DFT results

formula & symmetry & system & theory & remark & result \\
\hline
zirconium chromium boride (ZrCrB) & P4/nmm, no. 129 & $\mathrm{V_{Zr}}$[0] center, cell size N$_{atoms}$ = 24 & LAK & doubtful & total spin magnetic moment of the cell 0.000 μB \\
ordered GaSe$_{0.25}$S$_{0.75}$ & P$\bar{6}$m2, no. 187 & $\mathrm{Pb_{Ga}}$ center (site 4 of 4), on 1 of 24 sublattice sites & rVV10 & doubtful & total spin magnetic moment of the cell 0.250 μB; maximum spin magnetic moment on a single atom 0.030 μB \\
La3CuSiS7 & P63 & Bi substituting for Si, 1 in 4 & optB86b-vdW & - & total spin magnetic moment of the cell 1.002 μB; maximum spin magnetic moment on a single atom 0.143 μB \\
Sr$_{2}$OI$_{2}$ & Ibam, no. 72 & $\mathrm{Te_{I}}$ center, on 1 of 12 sublattice sites & r²SCAN & - & total spin magnetic moment of the cell 1 μB; maximum spin magnetic moment on a single atom 0.602 μB \\
Ga$_{3}$AlB$_{4}$N$_{8}$ & P3m1, no. 156 & $\mathrm{Hg_{B}}$ center (site 1 of 4), dopant: Hg, 25% & r²SCAN & - & total spin magnetic moment of the cell 1 μB; maximum spin magnetic moment on a single atom 0.858 μB \\
sillimanite (Al$_{2}$SiO$_{5}$) & Pnma, no. 62 & $\mathrm{H_{O}}$ center (next to 1 Al and 1 Si), on 1 of 20 sublattice sites & r²SCAN & - & total spin magnetic moment of the cell 1 μB; maximum spin magnetic moment on a single atom 0.131 μB \\
sodium bifluoride (NaHF$_{2}$) & Pnnm, no. 58 & $\mathrm{V_{H}}$[0] center, cell size N$_{atoms}$ = 32 & PBEsol & - & total spin magnetic moment of the cell 1 μB; maximum spin magnetic moment on a single atom 0.463 μB \\
magnesium zinc tin oxide (MgZn$_{3}$Sn$_{2}$O$_{8}$) & Imm2, no. 44 & $\mathrm{Cu_{Zn}}$ center (6-fold site), on 1 of 6 sublattice sites & PBEsol & - & total spin magnetic moment of the cell 1 μB; maximum spin magnetic moment on a single atom 0.614 μB \\
Al$_{3}$As$_{2}$Sb & P6$_{3}$mc, no. 186 & $\mathrm{V_{Al}}$[0] center (next to 4 As), cell size N$_{atoms}$ = 48 & LDA & doubtful: the moment doesn't fit the electron count, so bands are partly filled on this k-mesh & total spin magnetic moment of the cell 0.776 μB; maximum spin magnetic moment on a single atom 0.357 μB \\
lithium niobate-type magnesium titanate & - & $\mathrm{Ta_{Ti}}$ center, on 1 of 8 sublattice sites & PBEsol & - & total spin magnetic moment of the cell 0.999 μB; maximum spin magnetic moment on a single atom 0.158 μB \\
Ca3Mn6S2I16 & C2/m & close pair & rVV10 & - & total spin magnetic moment of the cell 28 μB; maximum spin magnetic moment on a single atom 4.506 μB; defect pairing energy (negative when pairing is favourable) -0.519 eV \\
hexagonal PtSn & - & $\mathrm{Fe_{Pt}}$ center, on 1 of 16 sublattice sites & PBEsol & doubtful & total spin magnetic moment of the cell 1.575 μB \\
Cs$_{2}$HfF$_{4}$Cl$_{2}$ & C2/m, no. 12 & $\mathrm{Te_{Cl}}$ center, on 1 of 8 sublattice sites & LDA & - & total spin magnetic moment of the cell 1.002 μB; maximum spin magnetic moment on a single atom 0.430 μB \\
ZrGeO4 & I41/a & Zn substituting for Zr, 1 in 8 & r²SCAN & - & total spin magnetic moment of the cell 2 μB; maximum spin magnetic moment on a single atom 0.190 μB \\
zinc bismuth manganese oxide (ZnBi$_{2}$MnO$_{6}$) & R3, no. 146 & $\mathrm{V_{Bi}}$[0] center (site 2 of 2), cell size N$_{atoms}$ = 30 & r²SCAN+rVV10 & - & total spin magnetic moment of the cell 6 μB; maximum spin magnetic moment on a single atom 2.578 μB \\
sodium thallium sulfide (NaTlS$_{3}$) & Cm, no. 8 & $\mathrm{As_{S}}$ center (next to 2 S), on 1 of 18 sublattice sites & r²SCAN & - & total spin magnetic moment of the cell 1 μB; maximum spin magnetic moment on a single atom 0.247 μB \\